Computed values

- amorphous indium gallium zinc oxide with an atomic ratio of In:Ga:Zn = 3:1:1, O atom (of those within 4 Å) whose 1s level changes most at an O vacancy holding two H (charge 0): HSE06 ΔSCF on r2SCAN geometries (remark: not checked against measurements; a learned potential made the glass) mean O 1s core-level binding-energy shift over 4 sites (relative to the O mean in the defect-free film) 0.11 eV, minimum ΔE_B(O 1s) over 4 sites, referenced to the mean for O in the defect-free film -0.52 eV, highest of 4 site-resolved oxygen 1s binding-energy shifts, with the oxygen mean in the defect-free film taken as zero 0.85 eV, O 1s binding energy shift scatter (1σ, 4 sites) 0.57 eV